Computed values

Compound; Space group; System; Theory; Remark; Surface energy σ [J m⁻²]
Cu7 Nb6; R-3m; (10-11) slab, film thickness 8.4 Å; HSE06; doubtful: it includes the strain energy of another functional's geometry; 2.16
Cl1 H1 O1 Sr1; P63mc; (11-20) slab, film thickness 8.2 Å; HSE06; -; 0.43